1. Ga8P3As5 [P2]: HSE06 calculated widest DOS gap near the Fermi level E_F 1.874 eV, calculated energy of the lowest unoccupied state relative to the highest occupied state 1.874 eV
2. MgY2Rh4P3 [C222], Lu dopant on an Y site (Lu_Y), 1 in 6: rev-vdW-DF2 (remark: doubtful: it includes the strain energy of another functional's geometry) energy of substitution 0.26 eV
3. Sr3MnFeO7 [I4mm], F dopant on an O site (F_O) (next to 1 Fe and 1 Mn), 1 in 28: vdW-DF-cx average DOS within approximately ±0.4 eV of the Fermi level 0.241 states/eV per atom, maximum site-projected spin moment 3.127 Bohr magnetons
4. CaFe2C2 [Fddd]: PET-OMat-S (machine-learned potential) Hill-averaged shear modulus G_H 82.32 GPa, VRH Young's modulus 214.8 GPa, Poisson's ratio (Voigt–Reuss–Hill average) 0.304, v_L (polycrystal) 7.510 km/s, polycrystalline shear wave velocity 3.982 km/s, Θ_D (elastic) 591.4 K
5. PtGaAl4 [I41/amd]: HSE06 average DOS within approximately ±0.4 eV of the Fermi level 0.199 states/eV per atom
6. Sc2SbSe [R-3m]: LDA average DOS within approximately ±0.2 eV of the Fermi level 0.494 states/eV per atom, ⟨v_F⟩ 4.735 10⁵ m/s
7. Zr6NO2 [Pnnm], (001) slab, 4.9 Å film: MACE-MPA-0 (machine-learned potential) γ_surf 1.52 J/m2
8. Mg3Ni2Ga [Fd-3m]: PBEsol average DOS within approximately ±0.4 eV of the Fermi level 0.459 states/eV per atom
9. ScIn2GaO6 [Cm]: r²SCAN lattice parameter along the a axis 11.57 Å, lattice parameter b 3.193 Å, cell length c 6.864 Å
10. Ni3GeSi2 [P21/m]: OFR2 average DOS within approximately ±0.4 eV of the Fermi level 0.319 states/eV per atom
11. MoAl5 [R-3c], Zn dopant on a Mo site (Zn_Mo), 1 in 8: r2SCAN+SOC energy of substitution 2.98 eV
12. YZn2Sn2 [Cmcm]: PET-OMat-S (machine-learned potential) formation energy per atom -0.38 eV per atom
13. Mg4IrCu3 [P4/mmm], neutral Ir vacancy (V_Ir), 32-atom cell: r²SCAN avg. 1NN radial relaxation around the defect (+ outward, − inward) -0.018 Å, max. displacement of host atoms 0.116 Å
14. Ti3Nb2C4 [C2/m], (001) slab, 13.1 Å film: PBEsol γ_surf 2.63 J/m2
15. Ba2ScBiO6 [R-3], neutral O vacancy, 30-atom cell, from the pure elements: LDA (remark: doubtful: it includes the strain energy of another functional's geometry) defect formation enthalpy ΔH_f 2.33 eV
16. Ag4CuS2 [R-3m]: r²SCAN formation energy per atom -0.04 eV per atom
17. MgCoNi2N [P4/mmm]: HSE06 calculated bandgap 0.00 eV
18. ScZnSn [Pnma]: MACE-MPA-0 (machine-learned potential) atomic volume 20.7 Å3/atom
19. TaMn2Si [Fm-3m], (110) slab, 6.2 Å film: PBEsol average nearest-neighbor distance 2.478 Å, separation of the film's two opposite outermost atomic planes 4.213 Å, shortest interatomic distance 2.449 Å
20. TiNbSe [P4/nmm], nanosheet, 1 layer: HSE06+D3(BJ) (remark: doubtful) work function 4.37 eV
21. Ru9Ir [P-6m2]: HSE06 Hill-averaged shear modulus G_H 228.0 GPa, VRH Young's modulus 567.7 GPa, stiffness matrix element C11 676.2 GPa, stiffness matrix element C12 221.8 GPa, stiffness matrix element C13 196.1 GPa, stiffness matrix element C33 764.0 GPa
22. RuSeTe [P213]: r2SCAN+rVV10 calculated widest DOS gap near the Fermi level E_F 0.523 eV, calculated energy of the lowest unoccupied state relative to the highest occupied state 0.523 eV
23. Co4Ag5Cu3 [P3m1]: PBEsol formation energy per atom 0.22 eV per atom
24. Ca2NbPt3Ge4 [C222]: HSE06 average DOS within approximately ±0.4 eV of the Fermi level 0.329 states/eV per atom
25. Sr5Ag3 [Fmmm], neutral interstitial Ag (Ag_i), 32-atom cell: AM05 average DOS within approximately ±0.4 eV of the Fermi level 0.660 states/eV per atom
26. La4AsPTe2 [Pmm2]: PBEsol formation energy per atom -1.63 eV per atom
27. ScSb3S6 [P21/m], Cl dopant on a S site (Cl_S) (site 4 of 6), 1 in 24: r2SCAN+D3(BJ) (remark: doubtful) cell length c 11.54 Å
28. K2OsBr6 [I4/m], vanadium dopant on an Os site, 1 in 4: r²SCAN average DOS within approximately ±0.4 eV of the Fermi level 0.343 states/eV per atom, spin polarization ratio near the Fermi energy -58.93 %, M_tot per cell 8.851 Bohr magnetons, maximum site-projected spin moment 1.865 Bohr magnetons
29. YSc4In3N8 [C2/m], neutral N vacancy (V_N) (next to 1 In and 5 Sc), 32-atom cell, from the pure elements: PBEsol defect formation enthalpy ΔH_f 3.09 eV
30. TiNbVSn [F-43m]: r²SCAN (remark: doubtful) calculated energy of the lowest unoccupied state relative to the highest occupied state 0.048 eV
31. Ba2Sr3In5Sn [P-6m2], neutral Sr vacancy (14-fold site), 33-atom cell, from the pure elements: r2SCAN+SOC (remark: doubtful: it includes the strain energy of another functional's geometry) defect formation enthalpy ΔH_f 1.19 eV
32. Zr7TiN8 [P4/mmm], neutral interstitial H atom (H_i), 32-atom cell, from the pure elements: PBEsol defect formation enthalpy ΔH_f 1.37 eV